According to PBEsol ΔSCF on r²SCAN+rVV10 geometries, an O atom (in C3MnO3; bonded to C; one of 3 alike) of the adsorbed product of the step O-H* + Mn(MeCp)(CO)3 → O-Mn(CO)3* + MeCpH on α-cristobalite SiO2(101) surface with 4.9 single silanol groups per nm² (adsorbate coverage of 0.61 per nm²) (remark: not checked against measurements; the product may have lower forms) has a core-level O 1s binding-energy shift (relative to O bonded to C in gaseous Mn(MeCp)(CO)3) of 0.11 eV.
At the LAK ΔSCF on r²SCAN geometries level, an O atom (neighbours Zn at 2.07 Å (which has 4 O), In at 2.11 Å (4 O), In at 2.12 Å (4 O), Zn at 2.23 Å (4 O); 2.32 Å from the defect) at an O vacancy (charge +2; the missing O was bonded to 3 In and 1 Zn; nearest metals In at 2.3 Å, In at 2.4 Å, In at 2.7 Å, Zn at 2.8 Å and Zn at 3.2 Å) in a-InZnO (In:Zn = 1:5) (remark: not checked against measurements; a learned potential made the glass; without the cell's charged background, about 0.2 eV higher per unit of positive charge) shows an O 1s core-level shift (CLS) from the mean O binding energy in the pristine film of 0.66 eV.
According to LAK ΔSCF on r²SCAN geometries, an O atom (neighbours In at 2.07 Å (which has 6 O), In at 2.17 Å (6 O), In at 2.18 Å (5 O), In at 2.30 Å (5 O); 3.93 Å from the defect) at an O vacancy holding one H (charge -1; as H on metal; the missing O was bonded to 4 In; nearest metals In at 2.0 Å, In at 2.2 Å, In at 2.3 Å, In at 2.6 Å and Zn at 3.5 Å) in a-InZnO (In:Zn = 2:1) (remark: not checked against measurements; a learned potential made the glass; it may ionize in a larger cell; metals trap two of the electrons, and in HSE06 such forms are almost never as stable as charge +1; without the cell's charged background, about 0.2 eV higher per unit of positive charge) has an O 1s core-level shift (CLS) from the mean O binding energy in the pristine film of -0.03 eV.
At the HSE06 ΔSCF level, an O atom (bonded to 1 Si at 1.66 Å and 1 As at 1.80 Å with an angle of 115°; bonded to the added As; 1.0 Å into the amorphous Si3N4 from the interface) at a Si dangling bond (backed by two N and one O) with As in place of the Si (charge 0; 0.4 Å into the amorphous Si3N4 from the interface) in a stack of SiO2 on Si3N4 (remark: atoms' shifts narrowly missed their lab check; one small model of the interface; includes this model's interface dipole) shows a ΔBE(O 1s) vs. the interior mean of defect-free amorphous SiO2 of -1.19 eV.
At the PBEsol ΔSCF on r²SCAN+rVV10 geometries level, a surface O atom (bonded to 3 La; 1.0 Å below the adsorbate-free surface's top heavy atom) beside the adsorbed product of the step O-H* + ZnEt2 → O-ZnEt* + C2H6 on hydroxylated (0001) surface of hexagonal La2O3 with 10.0 OH groups per nm² (adsorbate coverage of 0.83 per nm²) (remark: its lab check passed, but had no case like this; one of several forms of this termination; the surface is metastable, as it has a lower form; the substrate's O line converged slowly; the product may have lower forms; a little less sure, as it converged slowly) shows an O 1s CLS relative to the substrate component of -0.19 eV.
According to LAK ΔSCF on r²SCAN geometries, an O atom (neighbours Ga at 1.83 Å (which has 4 O), Zn at 1.91 Å (3 O), Ga at 1.99 Å (5 O); 2.87 Å from the defect) at an O vacancy holding one H (charge +1; as H on metal; the missing O was bonded to 2 Ga and 1 Zn; nearest metals Ga at 2.0 Å, Ga at 2.0 Å, Zn at 2.6 Å, Ga at 3.1 Å and Ga at 3.3 Å) in a-GaZnO (Ga:Zn = 5:1) (remark: not checked against measurements; a learned potential made the glass; without the cell's charged background, about 0.2 eV higher per unit of positive charge) has an O 1s core-level shift (CLS) from the mean O binding energy in the pristine film of 0.22 eV.
At the LAK ΔSCF on r²SCAN geometries level, a random atom in a-InGaZnO4 obtained at a quenching rate of 3 K ps⁻¹ (non-defective) (remark: not checked against measurements; a learned potential made the glass) shows an O 1s core-level shift (CLS) averaged over 64 sites and referenced to the mean O binding energy in the defect-free film of 0.01 eV, a minimum ΔEB(O 1s) over 64 sites, referenced to the mean for O in the defect-free film of -0.85 eV, a XPS binding-energy shift of O 1s from the oxygen average in the defect-free film (highest value among 64 sites) of 0.99 eV, a 1-standard-deviation spread of the O 1s XPS chemical shift over 64 sites of 0.43 eV and a ΔEB(O 1s) averaged over the 8 sites with a first coordination shell of 2 Ga and 1 Zn, measured from the mean O value in the film without defects of 0.27 eV.
According to r²SCAN ΔSCF on r²SCAN+rVV10 geometries, an O atom (in C5H7O2; bonded to C, and to Hf of the surface) of reacted acetylacetone (enol) (split into C5H7O2 (on Hf) and H (on O)) on hydroxylated monoclinic HfO2(-111) slab carrying 2.3 terminal OH groups, 2.3 bridging OH groups and 2.3 H2O molecules per square nanometer of surface (adsorbate coverage of 0.76 per nm²) (remark: not checked against measurements; other products may be lower) has a ΔBE(O 1s) relative to gas-phase acacH (O bonded to C) of -0.83 eV, an initial-state part of the O 1s shift (relative to O bonded to C in gaseous Hacac) of 0.47 eV and an O 1s CLS, final-state (screening) term, relative to O bonded to C in gaseous Hacac of -1.30 eV.
At the PBEsol ΔSCF on r²SCAN geometries level, an O atom (bonded to 1 Mg at 1.92 Å, 1 Hf at 1.95 Å and 1 Ti at 1.96 Å; bonded to the added Mg; 2.0 Å into the monoclinic HfO2(010) from the electrode's outer plane) at Mg on Hf's site (3.2 Å into the monoclinic HfO2(010) from the electrode's outer plane) in a stack of monoclinic HfO2(010) between TiN(001) electrodes (remark: atoms' shifts narrowly missed their lab check; one small model of the interface; the stack has a lower, rebuilt form; the shift's zero is unsure by a few tenths of an eV) shows a binding-energy shift of the O 1s photoelectron line from its mean position in defect-free m-HfO2(010) at 3–5.5 Å from the metal of -1.04 eV, an initial-state part of the O 1s XPS chemical shift, measured from the mean line position 3–5.5 Å away from the metal in (010)-oriented monoclinic HfO2 with the defect absent of -0.84 eV and a final-state binding-energy shift ΔE_final of O 1s w.r.t. the site average in pristine m-HfO2(010) at a distance of 3 to 5.5 Å from the metal of -0.20 eV.
According to HSE06 ΔSCF on r²SCAN geometries, an O atom (neighbours Zn at 1.77 Å (which has 2 O), Zn at 1.91 Å (4 O), Zn at 1.92 Å (4 O); 3.07 Å from the defect) at an O vacancy (charge +2; the missing O was bonded to 1 Ga and 2 Zn; nearest metals Ga at 1.8 Å, Zn at 2.1 Å, Zn at 2.5 Å, Zn at 3.2 Å and Zn at 3.6 Å) in a-GaZnO (Ga:Zn = 1:5) (remark: not checked against measurements; a learned potential made the glass; without the cell's charged background, about 0.2 eV higher per unit of positive charge) has an O 1s core-level shift (CLS) from the mean O binding energy in the pristine film of -0.25 eV.
At the LAK ΔSCF on r²SCAN geometries level, an O atom (neighbours Ga at 1.77 Å (which has 3 O), Zn at 1.98 Å (4 O), In at 2.10 Å (5 O); 3.03 Å from the defect) at an O vacancy (charge 0; the missing O was bonded to 1 In and 2 Ga; nearest metals Ga at 1.6 Å, In at 1.9 Å, Ga at 2.4 Å, Zn at 2.8 Å and In at 3.6 Å) in amorphous In-Ga-Zn oxide (In:Ga:Zn = 1:2:1) (remark: not checked against measurements; a learned potential made the glass) shows an O 1s core-level shift (CLS) from the mean O binding energy in the pristine film of 0.10 eV.
At the r²SCAN ΔSCF level, a complex of a substitutional C impurity at the O site and H at an interstitial site (C_O–H_i) in baddeleyite (zirconium oxide) (charge +3, on the O site with 3 Zr at 2.05 to 2.16 Å, atom: O with 1 C at 1.46 Å and 3 Zr at 2.17 to 2.30 Å, 1.5 Å from the defect) (remark: such values missed their lab check) shows an O 1s core-level shift relative to the same site in the perfect crystal of 2.42 eV, a ΔEB(O 1s) relative to the perfect-crystal O site average of 2.20 eV, an initial-state contribution to the O 1s core-level shift relative to the same site in the perfect crystal of 2.14 eV and a final-state relaxation contribution to the O 1s BE shift from the perfect-lattice value at the same site of 0.28 eV.